Simulation summary

| compound | symmetry | method | remark | energy of mixing ΔE_mix (reference states: Ti2Co2Cu and Nb2Co2Cu, both in space group P4/mbm) [meV/atom] |
|---|---|---|---|---|
| Ti3NbCo4Cu2 | Amm2 | HSE06 | doubtful: the cell and its end members may not have kept one structure | -2.213 |